Computed values

Q: What does DFT-LDA give for NiRuSi2 in Pmn21 (remark: doubtful: it includes the strain energy of another functional's geometry)?
A: The formation energy is -0.6 eV per atom.

Q: What does DFT-LDA give for a sheet of MoWO6 in Pmn21 (1 layer) (remark: doubtful: it includes the strain energy of another functional's geometry)?
A: The formation energy is -2.3 eV per atom.

Task: estimate the RPBE result for Re2Nb2TaSc in Imm2 (remark: doubtful: it includes the strain energy of another functional's geometry).
Answer: formation energy -0.2 eV per atom

Task: estimate the DFT (PBE) result for WVN2 in Imm2.
Answer: formation energy -0.7 eV per atom